Si-doped Σ3 (111)[1-10] coherent twin grain boundary of fcc Cu, replacing Cu, 1.51 solute atoms per nm² by LAK + Landauer transport (remark: the same calculation in r2SCAN missed its lab check on pure metals' clean boundaries; the solute hardly binds there; the solute's site lies off the boundary plane; may not be converged) => RA_doped − RA_clean 0.0618 fΩ m², areal resistance 0.0875 fΩ m², average reflection probability R 8.89 %, conductance per area from the Landauer formula 1.016 ×10¹⁵ S/m²
interstitial N at the asymmetric 52.2° grain boundary (3 -4 0)/(2 -11 10) (Σ75) in bcc Mo, site ranked 76 of 147 from the most stable by a learned potential, 0.67 solute atoms per nm² by PBEsol + Landauer transport (remark: the same calculation in r2SCAN missed its lab check on pure metals' clean boundaries) => RA_doped − RA_clean 0.018 fΩ m², areal resistance 0.924 fΩ m², mean electron reflection probability for incidence from the (3 -4 0) grain 53.3 %, mean electron reflection probability for incidence from the (2 -11 10) grain 52.6 %, conductance per area from the Landauer formula 0.5725 ×10¹⁵ S/m²
Cu at the (11-21)[1-100] symmetric tilt grain boundary in hcp Ru, substituting for Ru, 1.19 solute atoms per nm² by PBEsol + Landauer transport (remark: the same calculation in r2SCAN missed its lab check on pure metals' clean boundaries; may not be converged) => RA_doped − RA_clean 0.064 fΩ m², areal resistance 0.462 fΩ m², average reflection probability R 41.9 %, conductance per area from the Landauer formula 0.9069 ×10¹⁵ S/m²